Calculated properties

Calculations on SrB2MnO6 [R-3] with GW (G0W0 from r2SCAN) yield a computed widest DOS gap near the Fermi level E_F of 4.088 eV and a computed energy gap between occupied and unoccupied states of 4.088 eV.
Calculations on ordered HfSnS2.5Se1.5 [P3m1] with HSE06+D3(BJ) yield a computed widest DOS gap near the Fermi level E_F of 1.336 eV and a computed energy gap between occupied and unoccupied states of 1.336 eV.